Simulation summary

Task: estimate the HSE06 hybrid DFT result for InAuNiSn [P3m1].
Answer: electronic DOS in a window of about ±0.2 eV centered on the Fermi energy 0.392 states/eV per atom, mean magnitude of the group velocity on the Fermi surface 9.812 10⁵ m/s, polycrystalline shear modulus in the Voigt-Reuss-Hill approximation 32.49 GPa, Hill Young's modulus E_H 88.05 GPa, elastic stiffness c11 129.2 GPa and elastic stiffness c12 85.70 GPa

Task: estimate the r2SCAN meta-GGA result for SrCo2Pb2 [I4/mmm].
Answer: theoretical density 9.204 g/cm^3, average nearest-neighbor distance 2.737 Å, a-axis lattice constant 4.346 Å, unit cell dimension c 11.85 Å and average Pb-site bond length (4 nearest neighbors) 2.553 Å

Task: estimate the DFT (PBEsol) result for Ga₅PAsSb₃ [R3m] (under uniaxial strain of +1% in the [11-20] direction).
Answer: lowest q = 0 optical phonon frequency ν_opt (minus sign if imaginary) 34.48 cm^-1

Task: estimate the LDA (VWN) result for La₂IrAg [R3m].
Answer: calculated VBM–CBM gap 0.00 eV

Q: What does DFT (PBEsol) give for MgCu₂SiS₄ [I-42m] ((001) in-plane biaxial strain of +0.75%)?
A: The static relative permittivity is 9.2.

Task: estimate the r2SCAN meta-GGA result for CaSc2Rh3 [P4/mmm] (on the lattice of CaSc2Pt3).
Answer: average nearest-neighbor distance 2.833 Å and Rh-site bond distance averaged over the first neighbor shell 3.051 Å

Task: estimate the PET-MAD-S 1.6 (machine-learned potential) result for Cs₄KNaAt₆ [C2/m] (remark: doubtful: it relaxed to a cell whose proportions differ from the given one's by over 8%).
Answer: K_0 10 GPa

Q: What does DFT (PBEsol) give for ScAlN2 [I41/amd] (-3% biaxial strain in the (110) plane) (remark: without LO-TO splitting)?
A: The highest Γ-point phonon frequency is 725 cm^-1.

Q: What does DFT (PBEsol) give for Sc2TeSe [R3m]?
A: The K_0 is 82 GPa.

Q: What does DFT-LDA give for Li₂BaSrP₂ [P-3m1]?
A: The calculated E_g (direct) is 1.015 eV.

Q: What does MACE-MPA-0 (machine-learned potential) give for SrPd₂Zn [R-3m]?
A: The cell volume per atom is 22.3 Å^3/atom.

Q: What does N12 give for SrLa₂Zn₃ [P4/mmm]?
A: The electronic DOS in a window of about ±0.2 eV centered on the Fermi energy is 0.883 states/eV per atom.

Q: What does PBEsol+D3(BJ) give for AgInSTe [I212121]?
A: The cell volume per atom is 27.4 Å^3/atom.

Q: What does r2SCAN meta-GGA give for InAl5P3Sb3 [P3m1] (remark: without LO-TO splitting)?
A: The highest Γ-point phonon frequency is 439 cm^-1.

Task: estimate the rev-vdW-DF2 result for GaPSiTe [P3m1] (remark: without LO-TO splitting).
Answer: highest Γ-point phonon frequency 427 cm^-1

Task: estimate the PET-MAD-S 1.6 (machine-learned potential) result for AgZn₂AlS₄ [I-42m].
Answer: cell volume per atom 20.4 Å^3/atom

Task: estimate the DFT (PBEsol) result for MnSnF₆ [Fm-3m] (remark: not the ground state).
Answer: total magnetic moment per atom 0.62 μ_B/atom

Q: What does r2SCAN meta-GGA give for Hf3ZrSn2C2 [P3m1]?
A: The cell volume per atom is 17.5 Å^3/atom.

Q: What does r2SCAN meta-GGA give for LaAuCu₄ [F-43m]?
A: The cell volume per atom is 15.8 Å^3/atom.

Task: estimate the MACE-MPA-0 (machine-learned potential) result for BaZn2Ni [R-3m].
Answer: cell volume per atom 23.8 Å^3/atom

Task: estimate the r2SCAN meta-GGA result for In₃N₂P [P3m1] (under uniaxial strain of +2% in the [11-20] direction).
Answer: electronic DOS in a window of about ±0.4 eV centered on the Fermi energy 0.063 states/eV per atom, strain energy E_s 2.472 meV atom⁻¹ and stress along the uniaxial loading direction (positive for tension) 2.187 GPa

Q: What does PET-OMat-S (machine-learned potential) give for Mg₂NiAu₄ [I4/mmm]?
A: The ΔH_f is -0.36 eV atom⁻¹.

Task: estimate the PET-OMAD-S (machine-learned potential) result for phi-AgIn₂ ((110) in-plane biaxial strain of -3%).
Answer: strain energy E_s 11.11 meV atom⁻¹ and mean in-plane stress σ_∥ (positive = tensile) -2.945 GPa

Q: What does r2SCAN meta-GGA give for BeZn3Te4 [I-42m] (-2% biaxial strain in the (001) plane)?
A: The static relative permittivity is 9.9.